According to r2SCAN, Cu substituting for Al (site 2 of 5) in CoAl7 in P2/m (1 in 28) has a DOS near EF (about ±0.4 eV) of 0.425 states/eV per atom.